We ran HSE06@PBE on 3R-MoS2 (+2.25% biaxial strain parallel to (0001)) and found that its calculated energy gap is 1.0 eV.